Calculated properties

## monoclinic Si6C5Ge [#6], neutral vacant carbon site (site 4 of 5), 24-atom simulation cell, with respect to the elemental phases
SevenNet-l3i5 (machine-learned potential) results
ΔE_f: 2.51 eV

## hexagonal lanthanum palladium silicide La2PdSi3 [#191], arsenic at the silicon position, 1 of 12 replaced
r2SCAN+rVV10+SOC results
N(E) within ~0.4 eV of E_F: 0.388 states/eV per atom

## La6RuNi4Al3Sn [P-6m2], neutral Ru-on-Ni antisite (12-fold site), 30-atom cell, from the pure elements
hybrid DFT (HSE06) results
remark: doubtful: it includes the strain energy of another functional's geometry
ΔE_f: 0.44 eV

## Mo-Ru compound MoRu6, (001) film, film thickness ~12 Å, {210}-oriented with respect to the parent cubic axes
N12 results
WF: 3.98 eV

## V2AlC MAX phase [P63/mmc]
vdW-DF-C09 results
N(E) within ~0.4 eV of E_F: 0.539 states/eV per atom

## WGa4 [Im-3m], neutral Ga interstitial, 25-atom cell, W-rich
PET-OMat-S (machine-learned potential) results
ΔE_f: 0.44 eV

## trigonal Zr-Ni-Zn-Al compound Zr2Ni4ZnAl(11-20) [#164], 10.1 Å thick
r2SCAN-L results
calculated bandgap energy: 0.00 eV

## brownmillerite Sr2In2O5 [Ima2], S substituting for O (site 1 of 3), 1 in 20
hybrid DFT (HSE06) results
calculated widest gap in the density of states around E_F: 2.344 eV
calculated HOMO-LUMO gap: 2.344 eV

## MgAuIn [P-62m], neutral Mg-on-Au antisite (next to 3 In and 6 Mg), 27-atom cell
DFT (r2SCAN) results
average outward movement of the atoms coordinating the defect site: 0.124 Å
largest displacement of a host atom: 0.351 Å

## Sr3CaHf4O12 [Pm], Sn substituting for Hf (site 1 of 2), 1 in 8
hybrid DFT (HSE06) results
lattice parameter along the a axis: 5.710 Å
lattice parameter b: 8.112 Å
lattice constant c: 5.775 Å
average of the 6 shortest interatomic distances from the doping site: 2.069 Å
change in average atomic volume: -0.406 %

## cubic Be-Cu compound BeCu [#221]
WC results
N(E) within ~0.4 eV of E_F: 0.232 states/eV per atom

## tetragonal Hf-Nb-Mn compound HfNbMn2(110) [#123], 4.3 Å thick
PBEsol+SOC results
surface formation energy: 2.41 J/m²

## La2Zn6Ge3 [P-62m], (10-10) surface, 19.7 Å film
DFT-PBEsol results
WF: 3.31 eV

## tetragonal BeCdGeO4 [#82], boron at the beryllium position, 1 of 5 replaced
DFT (r2SCAN) results
calculated widest gap in the density of states around E_F: 2.956 eV
calculated HOMO-LUMO gap: 0.000 eV

## fluorite-type PtSn2, tungsten at the platinum position, 1 of 8 replaced
hybrid DFT (HSE06) results
remark: doubtful
energy of substitution: 3.64 eV

## tetragonal niobium nitride Nb4N5 [#87], sodium at the niobium position, doped with 25% sodium
HSEsol results
N(E) within ~0.4 eV of E_F: 0.081 states/eV per atom

## rhombohedral ordered K0.5Na0.5HgBr3 [#148], neutral vacant mercury site, 40-atom simulation cell, with respect to the elemental phases
MS2 results
remark: doubtful: it includes the strain energy of another functional's geometry
ΔE_f: 2.81 eV

## tetragonal magnesium yttrium sulfide MgY2S3(100) [#139], 7.6 Å thick
DFT-PBEsol results
WF: 3.01 eV

## BaSr2Cu [R-3m], (11-20) surface, 4.3 Å film
SevenNet-l3i5 (machine-learned potential) results
surface formation energy: 0.24 J/m²

## orthorhombic lead iron hafnium oxide PbFe2HfO6 [#31]
r2SCAN+rVV10 results
remark: not the ground state
magnetic moment per atom: 1.00 μ_B/atom

## Hf3GaN [Cmcm], neutral N interstitial, 30-atom cell, from the pure elements
DFT-PBEsol results
ΔE_f: -1.53 eV

## In3BiTe [P21/m]
DFT-PBEsol results
Voigt–Reuss–Hill shear modulus: 11.31 GPa
VRH Young's modulus: 29.13 GPa
Poisson's ratio ν_H in the Hill approximation: 0.288
longitudinal sound velocity v_l (polycrystalline): 2.241 km/s
polycrystalline transverse sound velocity: 1.222 km/s
Debye characteristic temperature from elastic data: 130.8 K

## trigonal RaSb2O6 [#162]
rMS-RPBEl results
effective mass of electrons: 0.40 m0

## cubic titanium ruthenium boride Ti2Ru6B [#225]
SOGGA results
N(E) within ~0.4 eV of E_F: 1.090 states/eV per atom

## tetragonal Ti-Ni-Al compound TiNi4Al5(110) [#123], 4.0 Å thick
DFT (r2SCAN) results
surface formation energy: 1.77 J/m²

## tetragonal calcium silver oxide CaAg2O4 [#88]
DD-RSH-CAM results
calculated widest gap in the density of states around E_F: 3.180 eV
calculated HOMO-LUMO gap: 3.180 eV

## monoclinic ordered Mo0.875W0.125N [#12]
DFT (r2SCAN) results
formation energy from the elements: -0.46 eV atom⁻¹

## Na3Bi [P-3c1]
DFT (r2SCAN) results
formation energy from the elements: -0.51 eV atom⁻¹
experiment: Na3Bi (hexagonal, P63/mmc): formation enthalpy -45.5 kcal/mol (298 K)

## MgYAu2Zn2 [P-3m1], Ga substituting for Zn, 1 in 12
DFT (r2SCAN) results
lattice parameter along the a axis: 4.459 Å
lattice constant c: 6.595 Å
average of the 10 shortest interatomic distances from the doping site: 2.921 Å
change in average atomic volume: 0.126 %

## triclinic ordered WSe1.5Te0.5 [#1], bismuth at the selenium position (site 5 of 6), 1 of 12 replaced
LAK results
remark: doubtful: it includes the strain energy of another functional's geometry
energy of substitution: 2.52 eV

## tetragonal calcium palladium platinum germanide CaPdPtGe2(100) [#129], 6.5 Å thick
DFT (LDA) results
remark: doubtful
N(E) within ~0.2 eV of E_F: 0.577 states/eV per atom

## monoclinic ruthenium platinum palladium silicide Ru3PtPd2Si3 [#6], neutral silicon-on-palladium antisite defect (3-fold site), 36-atom simulation cell, with respect to the elemental phases
MACE-MPA-0 (machine-learned potential) results
remark: doubtful: it relaxed to a cell whose proportions differ from the given one's by over 8%
ΔE_f: -0.19 eV